{"formula": "SrSbF", "sg": "P21/m", "xc": "r²SCAN+rVV10", "real part ε_1 of the complex permittivity for 633 nm light": -7.4, "ε_2 at 633 nm": 4.3}
{"formula": "SmMn₇O₁₂", "sg": "Im-3", "xc": "r²SCAN+U", "real part ε_1 of the complex permittivity for 633 nm light": 1.1, "ε_2 at 633 nm": 1.4}
{"formula": "TaMnFe2C", "sg": "P4/mmm", "xc": "r2SCAN", "real part ε_1 of the complex permittivity for 633 nm light": 11, "ε_2 at 633 nm": 29}
{"formula": "CaLa₂Zn₈", "sg": "Immm", "xc": "r2SCAN", "real part ε_1 of the complex permittivity for 633 nm light": -7.7, "ε_2 at 633 nm": 18}